BaPb2N2 (P-3m1) was studied in HISS+SOC, where its theoretical lowest direct bandgap equals 1.406 eV.
Within mBJ, Ga2Al2NP3 (C2) is found to have a theoretical lowest direct bandgap of 1.831 eV.